| formula | method | remark | log10(k_f/s⁻¹) at 200 °C | log10(k_f/s⁻¹) at 300 °C | log10(k_f/s⁻¹) at 400 °C | common logarithm of the rate constant of the back reaction in s⁻¹ per site, at 300 °C and unit coverages |
|---|---|---|---|---|---|---|
| the reaction CH3CNHCH3* → CH3CNHCH2* + H* on Ru(10-15) | harmonic transition-state theory on rev-vdW-DF2 | this method missed its lab check on barriers | 7.3 | 8.2 | 8.8 | 5.1 |